First-principles data

When TiZrIn in P63/mmc is calculated with PET-OMat-S (machine-learned potential) (remark: without LO-TO splitting), the top optical phonon is 225 cm⁻¹.